| Formula | Symmetry | System | Theory | Remark | Energy relative to the rocksalt structure [meV/atom] |
|---|---|---|---|---|---|
| wurtzite MgO | P63mc | - | r2SCAN+D3(BJ) | - | 145.6 |
| silver(I) chloride | #186 | - | DFT-PBE | doubtful: it includes the strain energy of another functional's geometry | -29.34 |
| zirconium monocarbide | #194 | started as P63/mmc | revPBE | doubtful: it includes the strain energy of another functional's geometry | 170.1 |
| GeS | P63mc | - | rev-vdW-DF2 | - | 159.8 |
| wurtzite cadmium telluride | #186 | - | MACE-MPA-0 (machine-learned potential) | - | -179.9 |
| zinc-blende table salt | - | - | DFT-r2SCAN | doubtful: it includes the strain energy of another functional's geometry | 113.2 |
| germanium monotelluride | #216 | - | rev-vdW-DF2 | - | 305.5 |
| delta′-NbN | P63/mmc | - | r2SCAN+rVV10 | doubtful: it includes the strain energy of another functional's geometry | -207.2 |